First-principles data

Task: estimate the HISS result for interstitial H near the interface of Si4O5N2 on Si(001) (5.5 Å into the Si from interface 1, bonded to 2 Si at charge +1, bonded to 1 Si at charge -1) (remark: one site in one model; shallow levels aren't counted; its depth differs with its charge).
Answer: equilibrium charge state at E_F = E_VBM of Si 1 e and stable charge state at the Si CBM -1 e

Task: estimate the HISS result for an O vacancy near the interfaces of HfO₂ over SiO₂ on Si(001) (0.1 Å into the amorphous HfO2 from interface 2, the first interface of SiO2 with HfO2, at a site bonded to 2 Hf + 1 Si) (remark: one site in one model; shallow levels aren't counted; a nearby site is lower; a lower state of another sort isn't counted; the defect moves or rebonds away from this site; includes a wider rearrangement of the stack; a lower structure may be missing).
Answer: equilibrium charge state at E_F = E_VBM of Si 2 e and stable charge state at the Si CBM 0.00 e